Crystal; Symmetry; Method; Mean atomic volume [Å³ per atom]
MoPt5; #189; OFR2; 15
ordered Mg0.5Hg0.5O; #59; PBEsol; 12
RhNiAl2; Fm-3m; SevenNet-l3i5 (machine-learned potential); 13
CsY2TlSe4; #187; HSE06; 31